Rh2In3 (P-3m1), (0001) surface, 5.5 Å film; TASK; E_vac − EF 4.4 eV